First-principles data

Crystal  Symmetry  System  Theory  Remark  Result
rhombohedral Rh₆Al₆Si₂Ge  R-3  -  MS0  doubtful: it includes the strain energy of another functional's geometry  formation enthalpy -0.8 eV atom⁻¹
NaLiZnTe2  P3m1  (11-20) surface, 8.8 Å film  DFT-LDA  -  electron affinity (EA) 3.5 eV
alpha-PbO2-type GeO₂  Pbcn  vanadium-for-germanium substitution, 1 in 8  GGA-PBEsol  -  cell spin magnetic moment 1 μB; maximum site-projected spin moment 0.802 μB
A15 Ta3Au  Pm-3n  Sc substituting for Ta, 8.33% Sc  GGA-PBEsol  -  near-Fermi-level density of states (DOS, window half-width ≈ 0.4 eV) 0.973 states/eV per atom
Ni3Ti-type TiPt₃  -  copper-for-platinum substitution (site 2 of 2), 1 in 24  r2SCAN+SOC  doubtful: it includes the strain energy of another functional's geometry  substitutional energy 0.6 eV
orthorhombic Hg₃SSe₂  Cmc2₁  -  PET-OMat-S+D3(BJ) (machine-learned potential)  -  formation enthalpy -0.2 eV atom⁻¹
tetragonal intermetallic AuAgIn(100) surface  P4/nmm  8.9 Å film  MACE-MPA-0 (machine-learned potential)  -  surface energy per unit area 0.7 J m-2
Ni2SiO4  Fd-3m  -  TM  -  magnetic moment per atom 0.0 Bohr magnetons per atom
Hf2Ti2Se5Te3  Pm  sheet, 3 layers  r2SCAN+D3(BJ)  -  cleavage energy E_cl 0.4 J m-2
monoclinic Cs₃BP₂(110) surface  C2/c  6.6 Å film  HSE06 hybrid DFT  -  valence band maximum below the vacuum level 2.6 eV
Dy3PdIn5  P-62m  -  GGA-PBEsol  -  theoretical density 9.065 g/cm3; average nearest-neighbor distance ⟨d_NN⟩ 2.911 Å; mean nearest-neighbour (NN) distance of dysprosium for a coordination number of 11 3.305 Å
ZrS₂Br₂  -  neutral vacant zirconium site in a sheet, 30-atom cell  r2SCAN+D3(BJ)-ATM  -  electron affinity (EA) 6.2 eV